Computed values

- hcp Ru(11-20) with one surface Ru vacancy per cell, periodic surface cell of 80 Å²: PBEsol + Boltzmann transport (remark: the same calculation in r2SCAN missed its lab check) 1 - p (0 for a specular surface) 0.811, one surface's contribution to (ρ − ρ0)d in a thick film, averaged over all current directions 6.27 μΩ cm nm, resistivity size-effect coefficient per surface, Δρ × t, thick-film limit, transport along [0001] 3.63 μΩ cm nm, resistivity size-effect coefficient per surface, Δρ × t, thick-film limit, transport along [1-100] 8.90 μΩ cm nm, cross section for diffuse scattering per defect 15.4 Å², rise in ρd above the clean-surface value, normalised to one defect per nm² 1.19 μΩ cm nm
- Cu-terminated θ-CuAl2(100) with a flat, clean surface, primitive in-plane cell: PBEsol + Boltzmann transport (remark: the same calculation in r2SCAN missed its lab check on pure metals) 1 - p (0 for a specular surface) 0.422, one surface's contribution to (ρ − ρ0)d in a thick film, averaged over all current directions 5.96 μΩ cm nm, resistivity size-effect coefficient per surface, Δρ × t, thick-film limit, transport along [001] 5.30 μΩ cm nm, resistivity size-effect coefficient per surface, Δρ × t, thick-film limit, transport along [010] 6.63 μΩ cm nm, diffuse scattering fraction 1 - p before relaxation (0 for specular scattering) 0.368, resistivity increase due to surface scattering times film thickness, per surface, for thick films with specularity set to zero 14.14 μΩ cm nm
- tungsten (100) surface (bcc) with one chemisorbed or physisorbed carbon atom per cell, periodic surface cell of 161 Å²: PBEsol with spin–orbit coupling + Boltzmann transport (remark: the same calculation in r2SCAN missed its lab check; the bare face reconstructs in this cell) 1 - p (0 for a specular surface) 0.634, slope of film resistivity versus inverse thickness per surface, thick-film limit 12.81 μΩ cm nm, cross section for diffuse scattering per defect 33.8 Å², rise in ρd above the clean-surface value, normalised to one defect per nm² 6.83 μΩ cm nm
- H-adsorbed fcc Ir(100), 1 H atom per simulation cell, periodic surface cell of 118 Å²: PBEsol + Boltzmann transport (remark: the same calculation in r2SCAN missed its lab check) 1 - p (0 for a specular surface) 0.312, slope of film resistivity versus inverse thickness per surface, thick-film limit 2.29 μΩ cm nm, cross section for diffuse scattering per defect 5.8 Å², rise in ρd above the clean-surface value, normalised to one defect per nm² 0.42 μΩ cm nm